- CdAgPO₄ (Cmcm, No. 63): PBE (remark: doubtful) hole effective mass m_h* harmonically averaged over directions 1.596 m_e